When Fe₂O₉SnSr₃ (P-3m1, no. 164) is calculated with HSE06, the formation enthalpy is -2.09 eV atom⁻¹. When InN₄Zr₅ (C2/m, no. 12) is calculated with PBEsol, the formation enthalpy is -1.02 eV atom⁻¹.